Computed values

Q: What does rev-vdW-DF2 give for CaCu3O6Sr2 [No. 12] (remark: doubtful: it includes the strain energy of another functional's geometry)?
A: The mixing energy relative to SrCuO2 and CaCuO2 in the P4/mmm structure is 8.517 meV per atom.